Simulation summary

crystal & space group & system & theory & result & experiment \\
\hline
Ga1 Se1 & Cm & - & PBE+D3(BJ) & unit cell dimension a 6.534 Å; b-axis length 3.776 Å; c-axis length 8.210 Å; mass density 5.056 g/cc; ⟨d$_{NN}$⟩ 2.460 Å; mean bond length at the Ga site for 4-fold coordination 2.469 Å & Ga1 Se1 (phase not stated): density = 5.03 g/cm³ (298 K) \\
Mg3ZnO4 & Pmm2 & N substituting for O (site 4 of 4), 1 in 16 & DFT (PBEsol) & unit cell dimension a 3.498 Å; b-axis length 4.238 Å; c-axis length 6.022 Å; mean dopant–neighbour distance over the 5 closest atoms 2.040 Å; lattice volume change on a per-atom basis 0.312 % & - \\